First-principles data

When K2PuOs3O12 [C2] is calculated with DFT-r2SCAN, the nearest-neighbour bond length d(Os–O) is 1.87 Å, the nearest-neighbour bond length d(Pu–O) is 2.13 Å and the nearest-neighbour bond length d(K–O) is 2.83 Å.
We ran DFT-r2SCAN on Sc4BS3 [Cmmm, no. 65] and found that its principal EFG component Vzz at the B site is -0.08 ×10²¹ V/m², its asymmetry parameter η of the B EFG tensor is 0.88, its B quadrupolar coupling magnitude is 0.081 MHz and its highest NQR transition frequency for B is 0.046 MHz.
When CrNi9Cu2 [P4/mmm] is calculated with DFT-r2SCAN, the μ_Cr is 2.23 μB and the μ_Cu is 0.04 μB.
When HfTa2Nb3 [P4/mmm] is calculated with DFT-r2SCAN, the nearest-neighbour bond length d(Ta–Nb) is 2.82 Å and the nearest-neighbour bond length d(Hf–Nb) is 2.99 Å.
We ran DFT-r2SCAN on Mg5AgAl [C2/c] and found that its crystal density is 2.94 g/cc.
When Zr3Ti2Al3 [P6_3/mcm, no. 193] is calculated with DFT-r2SCAN, the magnetization M is 0.00 μB/atom.
We ran r2SCAN+rVV10 on BiMnSn2Te5 [P2_1, no. 4] and found that its atomic volume is 31.7 A^3/atom.
We ran r2SCAN+rVV10 on hafnium trisulphide [Cmcm, no. 63] and found that its effective hole mass along the crystallographic c axis is 0.76 m_0, its mh* (∥ a) is 1.2 m_0 and its mh* along b is 4.4 m_0.
When MgPd2F8 [C2/m, no. 12] is calculated with DFT-r2SCAN, the theoretical Eg^dir is 1.34 eV.
When LaFe4B4 [P4_2/n, no. 86] is calculated with DFT-r2SCAN, the resistivity × MFP, worst axis is 51.0 ×10⁻¹⁶ Ω m².
When LiCuIn2S4 [I-4] is calculated with DFT-r2SCAN, the m* of holes parallel to the (001) plane is 1.4 m_0 and the effective hole mass along the crystallographic c axis is 1.8 m_0.
When Tb5NiPb3 [P63/mcm] is calculated with DFT-r2SCAN, the mean atoms-in-molecules (AIM) charge on Tb is 1.39 e, the mean atoms-in-molecules (AIM) charge on Ni is -1.50 e and the mean atoms-in-molecules (AIM) charge on Pb is -1.82 e.
When MnSn [P6/mmm, no. 191] is calculated with DFT-r2SCAN, the resistivity × MFP, worst axis is 33.4 ×10⁻¹⁶ Ω m².
We ran DFT-r2SCAN on NbFeCoAl [F-43m, no. 216] and found that its magnetization M is 0.00 μB/atom.
When C12H8Cl2CoN4S2 [P-1, no. 2] is calculated with r2SCAN+rVV10, the opposite-spin valence band edge below the VBM is 0.33 eV and the conduction band edge splitting ΔEc between spin channels is 0.83 eV.
When AgMgCo2F8 [Amm2, no. 38] is calculated with r2SCAN+U, the avg. spin mag. moment per Ag (own + induced) is 1 μB and the avg. spin mag. moment per Co (own + induced) is 3 μB.
When skutterudite CoAs3 [Im-3] is calculated with DFT-r2SCAN, the average QTAIM atomic volume of Co is 11.4 Å3 and the average QTAIM atomic volume of As is 19.1 Å3.
When C10H17IO5 [P2_1, no. 4] is calculated with r2SCAN+rVV10, the enthalpy of formation is -0.35 eV per atom.
We ran DFT-r2SCAN on Sc3FeAl3Sn2 [P-62m, no. 189] and found that its DOS at the Fermi level (SOC included) is 0.12 per eV per atom.
We ran r2SCAN+U on Ca2AlCrO5 [Ima2, no. 46] and found that its average QTAIM atomic volume of Ca is 11.5 Å3, its average QTAIM atomic volume of Al is 3.6 Å3, its average QTAIM atomic volume of Cr is 7.4 Å3 and its average QTAIM atomic volume of O is 14.4 Å3.
We ran r2SCAN+rVV10 on Ba5As2OS [Cmc2_1, no. 36] and found that its ∂Eg/∂p is -26.3 meV/GPa, its theoretical band-gap deformation potential dE_g/d ln V is 0.83 eV, its theoretical direct-gap volume deformation potential aV is 0.83 eV and its incompressibility K is 31.7 GPa.
We ran DFT-r2SCAN on Y2Pt6GaB [R-3m, no. 166] and found that its volume-normalised absorption cross-section of a small spherical particle in water over 400–700 nm is 15 μm²/μm³ and its volume-normalised absorption cross-section of a small spherical particle in water over 700–1350 nm is 4.7 μm²/μm³.
We ran DFT-r2SCAN on Cu2Ag3Au8 [P2/m] and found that its theoretical energy gap is 0.00 eV.
When Sc2B3C2 [Cmmm, no. 65] is calculated with DFT-r2SCAN, the density of states at the Fermi level is 0.28 per eV per atom.